Simulation summary

We ran HSE06 hybrid DFT on a sheet of Bi4S2Sb2Te7 (remark: doubtful) and found that its valence band maximum below the vacuum level is 5.71 eV.
When a Si_Al center in L12 Al3U (substitution level 1/24) is calculated with DFT-LDA (remark: not the ground state), the substitutional energy is -0.54 eV.
When a neutral Ag-on-Cu antisite (site 2 of 3) in AgCu7 (Cmmm) (32-atom cell) is calculated with r2SCAN meta-GGA, the mean outward displacement of first-shell atoms from the defect site is 0.055 Å and the greatest distance moved by any host atom is 0.069 Å.
We ran PET-OMAD-S (machine-learned potential) on Si2TiZr2 (P4/mbm, no. 127) and found that its G_VRH is 71.00 GPa, its Young's modulus (Voigt–Reuss–Hill average) is 180.0 GPa, its single-crystal elastic constant C11 is 209.5 GPa, its single-crystal elastic constant C12 is 90.44 GPa, its single-crystal elastic constant C13 is 97.59 GPa and its single-crystal elastic constant C33 is 175.2 GPa.